Y3Lu3WO12 (space group #146) by BEEF-vdW -> energy of mixing from Y6WO12 and Lu6WO12 in the R-3 structure 0.988 meV/atom